Calculated properties

Q: What does r²SCAN give for a substitutional Hg impurity at the Au site in K3NaAu2Sb2 (Pm, monoclinic) (1 in every 8 substituted) (remark: doubtful)?
A: The ΔE_sub is 0.91 eV.

Task: estimate the PET-OMAD-S (machine-learned potential) result for a substitutional Cd impurity at the Sb site in BaCuSbSe3 (P-1, triclinic) (1 in every 6 substituted).
Answer: ΔE_sub -0.55 eV

Task: estimate the HSE result for Ru substituting for Rh in VRh2Ga (P4/mmm) (1 in 16) (remark: doubtful: the cells may differ in a second way, such as a distortion that only some of them made, so their differences needn't come from the stated change).
Answer: ΔE_sub -0.06 eV

Task: estimate the r²SCAN result for a substitutional W impurity at the Zr site in Zr2Ir6B (P4/mmm, tetragonal) (1 in every 8 substituted).
Answer: ΔE_sub 3.11 eV

Q: What does HSE give for a substitutional La impurity at the Sc site in ScRh4 (C2/m, monoclinic) (1 in every 6 substituted) (remark: doubtful: it includes the strain energy of another functional's geometry)?
A: The ΔE_sub is 1.73 eV.

Q: What does HSE give for a substitutional Cu impurity at the Ag site (next to 10 Ag and 2 Sn) in Ag8Sn (I4/mmm, tetragonal) (1 in every 24 substituted)?
A: The ΔE_sub is 0.24 eV.

Task: estimate the HSE result for a substitutional Nb impurity at the In site in B1 InAs (1 in every 16 substituted) (remark: doubtful: it includes the strain energy of another functional's geometry).
Answer: ΔE_sub -0.54 eV

Task: estimate the SCAN+rVV10 result for a substitutional Fe impurity at the vanadium site in α-Cu3V2O8 (P-1, triclinic) (1 in every 4 substituted) (remark: doubtful: it includes the strain energy of another functional's geometry).
Answer: ΔE_sub 5.85 eV

Q: What does r²SCAN give for S substituting for B (9-fold site) in Ti3B4 (C2/m) (1 in 20)?
A: The ΔE_sub is 0.40 eV.

Task: estimate the r²SCAN result for a substitutional Sn impurity at the Sb site (site 2 of 4) in Sb4SeTe5 (R3m, rhombohedral) (1 in every 16 substituted) (remark: doubtful: it includes the strain energy of another functional's geometry).
Answer: ΔE_sub -0.25 eV

Q: What does r²SCAN give for a substitutional Zr impurity at the Hf site in Y2HfN3 (P-3m1, trigonal) (1 in every 4 substituted)?
A: The ΔE_sub is -0.01 eV.

Task: estimate the GGA-PBEsol result for Sr substituting for U in UReB3 (P63/mmc) (1 in 6).
Answer: ΔE_sub 3.32 eV

Task: estimate the PET-OMat-S (machine-learned potential) result for a substitutional Hf impurity at the Zr site (next to 12 Zr) in MgZr3 (P4/mmm, tetragonal) (1 in every 27 substituted).
Answer: ΔE_sub -0.10 eV

Q: What does LDA give for a substitutional As impurity at the N site in pyrite-type GeN2 (Pa-3, cubic) (1 in every 16 substituted) (remark: doubtful: it includes the strain energy of another functional's geometry)?
A: The ΔE_sub is 4.90 eV.

Q: What does HSE06+D3(BJ) give for a substitutional I impurity at the Te site in PtTe (R-3m, rhombohedral) (1 in every 26 substituted)?
A: The ΔE_sub is 0.26 eV.

Task: estimate the PET-OMat-S (machine-learned potential) result for a substitutional Ta impurity at the Sn site in SnS2 (I41/amd, tetragonal) (1 in every 8 substituted).
Answer: ΔE_sub -1.41 eV